First-principles data

single H trapped at an O vacancy in amorphous In–Zn–O with an In:Zn cation ratio of 5:1, averaged over 3 sites, each with 4 In neighbours by HSE06 (remark: a learned potential made the glass; not checked against measurements) → reaction energy per H of filling the vacancy from H2 gas (negative if favourable) (charge +2 when empty and +1 when filled, Fermi level at the conduction band minimum) 0.40 eV